At the r2SCAN+rVV10 level, (100)-(2×1) Si0.5Ge0.5 with a single H on each dimer atom, having adsorbed 2.4 HF per nm² (surface unit cell of 1.23 nm²) (remark: a rebuilt layer, which a real surface needn't reach; from a provisional projection; one random arrangement of the alloy) shows a mean back-bond ICOHP before the modification step for surface silicon that takes up 1 added H (only bonds to germanium and silicon that remain intact) of -5.34 eV and a modified-surface average ICOHP of uncleaved back bonds to germanium and silicon, for surface silicon bound to 1 of the introduced hydrogen atoms of -5.45 eV.